Calculated properties

monoclinic Pt₂RhTe₆ (#12) by r²SCAN+rVV10 => small-sphere absorption in water over the 400–700 nm range 14 μm²/μm³, small-sphere absorption in water over the 700–1350 nm range 5.0 μm²/μm³
MgNiPt2 (I4/mmm) by DFT (r2SCAN) => small-sphere absorption in water over the 400–700 nm range 14 μm²/μm³, small-sphere absorption in water over the 700–1350 nm range 4.6 μm²/μm³